Simulation summary

W_Si substitutional defect at the (101) twin boundary in MnP-type NiSi, A = 1.01 nm² per solute
functional: RPBE
remark: not checked against measurements
segregation energy at the most stable site, relative to a substitutional site in bulk NiSi (negative = favorable segregation): -1.17 eV